At the PBEsol level, the lanthanum yttrium indium sulfide La2YIn3S6 (C2/m, No. 12) (+2.25% biaxial strain in the (010) plane, other dimensions held) shows a conduction-band effective mass of 0.80 m_e.
At the PET-MAD-S 1.6 (machine-learned potential) level, Sr5Ga5Si (P-6m2) shows a polycrystalline shear modulus in the Voigt-Reuss-Hill approximation of 23.45 GPa, an isotropic Young's modulus in the Voigt–Reuss–Hill (VRH) scheme of 58.51 GPa, a stiffness matrix element C11 of 63.76 GPa, a stiffness matrix element C12 of 23.49 GPa, a stiffness matrix element C13 of 22.72 GPa and a stiffness matrix element C33 of 85.04 GPa.
According to HISS, the Sr-Cd-Bi compound Sr9Cd4Bi9 (Pbam, No. 55) (+2% biaxial strain in the (010) plane) has a density of states within about 0.4 eV of the Fermi energy of 0.246 states/eV per atom, an E_strained − E_unstrained of 5.278 meV/atom and an average in-plane stress (σ_xx + σ_yy)/2 (tensile > 0) of 1.161 GPa.
According to PBEsol+D3(BJ), the silver gold sulfide AgAuS (C2/c, No. 15) (remark: doubtful: it includes the strain energy of another functional's geometry) has an E_f of 0.06 eV atom⁻¹.